Within DFT-HSE06, a H–Ca defect pair (H<sub>i</sub>–Ca<sub>Al</sub>) in wurtzite AlN (charge -1, spin 1/2, about Cs symmetry, nucleus: N with 4 Al at 1.90 to 1.94 Å, 2.29 Å from the atom with the most spin) (remark: this charge is never the stable one) is found to have a principal component of A(¹⁴N) with the smallest absolute value of 7.09 MHz, a ¹⁴N principal hyperfine coupling constant (middle by magnitude) of 7.13 MHz, a ¹⁴N HFC tensor principal value of greatest magnitude of 16.9 MHz and a core polarisation term of the ¹⁴N isotropic HFCC of -2.94 MHz. Within DFT-HSE06, a Mg atom occupying a B lattice site in h-BN (space group #194) (at the measured lattice, charge 0, spin 1/2, about C1 symmetry, nucleus: N with 3 B at 1.44 to 1.45 Å, 2.4 Å from the atom with the most spin, mean of 2 alike) is found to have a principal component of A(¹⁴N) with the smallest absolute value of 6.32 MHz, a ¹⁴N principal hyperfine coupling constant (middle by magnitude) of 6.47 MHz, a ¹⁴N HFC tensor principal value of greatest magnitude of 13.9 MHz and a core polarisation term of the ¹⁴N isotropic HFCC of -2.24 MHz.